AgAuPt$_8$ (#10) by PBEsol → frequency of the lowest Γ-point optical mode (negative values denote imaginary frequencies) 35.73 cm⁻¹
AgF$_6$Te (#225), +1.6% biaxial strain in the (111) plane by r2SCAN → frequency of the lowest Γ-point optical mode (negative values denote imaginary frequencies) 30.64 cm⁻¹
LuOH (R-3m) by PBEsol → frequency of the lowest Γ-point optical mode (negative values denote imaginary frequencies) 93.94 cm⁻¹, mean clamped-ion dielectric constant 5.130, orientationally averaged refractive index in the long-wavelength limit 2.265, n$_e$ − n$_o$ -0.091
MgInAlO4 (R3m) by PBEsol → frequency of the lowest Γ-point optical mode (negative values denote imaginary frequencies) 117.7 cm⁻¹, mean clamped-ion dielectric constant 3.642, orientationally averaged refractive index in the long-wavelength limit 1.908, n$_e$ − n$_o$ -0.090
CN$_5$Nb$_6$ (#187) by PET-OMat-S (machine-learned potential) → frequency of the lowest Γ-point optical mode (negative values denote imaginary frequencies) 88.76 cm⁻¹
AsBeLi (#194) by PBEsol → frequency of the lowest Γ-point optical mode (negative values denote imaginary frequencies) -103.3 cm⁻¹
Bi$_2$ScTi$_2$Zr (#107) by HSE06 → frequency of the lowest Γ-point optical mode (negative values denote imaginary frequencies) 73.76 cm⁻¹
Al$_2$MoRh$_3$ (#123) by HSE12s → frequency of the lowest Γ-point optical mode (negative values denote imaginary frequencies) 120.0 cm⁻¹